crystal, symmetry, method, field gradient Vzz (Cs) [×10²¹ V/m²], field gradient's asymmetry (Cs), quadrupole coupling size (Cs) [MHz], highest NQR line (Cs) [MHz], field gradient Vzz (Be) [×10²¹ V/m²], field gradient Vzz (P) [×10²¹ V/m²]
CsBeP, "P4/nmm, No. 129", r2SCAN+rVV10, -1.05, 0.00, 0.087, 0.019, 0.01, -2.25